compound, symmetry, case, theory, remark, result
Co interstitial in a-Al2SiO5, -, mean over cells' lowest sites, r2SCAN+rVV10 on r2SCAN geometries, not checked against measurements; a learned potential made the glass; charge or spin leaves the guest in some cells; inside a band, triple donor level (3+/2+) above Ev -0.47 eV
4H-SiC, P63mc, "interstitial F, 4H polytype, charge +1", r2SCAN + T-matrix, "not checked against measurements; the defect's scattering is probably a little low; a charged defect's resonance can depend on the cell's size; rough, as an atom is too loosely held to be harmonic", "frequency of the lowest phonon-scattering resonance, sharp or broad, determined from scattering phase shifts 2.0 THz"